When ordered AlAs0.4Sb0.6 [No. 119] (+1% biaxial strain in the (001) plane) is calculated with r2SCAN meta-GGA, the strain normal to the (001) plane is -0.962 %.
When Nb4Mn [No. 87] (+1% biaxial strain in the (001) plane) is calculated with r2SCAN meta-GGA, the strain normal to the (001) plane is -0.973 %.